Crystal & Space group & Method & Formation energy from the elements [eV atom⁻¹] \\
\hline
ScInGe & F-43m & DFT (PBE) & 0.12 \\
SnSi3Ge4 & I-42m & DFT (PBE) & 0.06 \\